## U2Ni2In in P4/mbm, (100) facet, 7.4 Å slab
DFT-PBEsol results
remark: doubtful
maximum local spin moment: 2.216 μB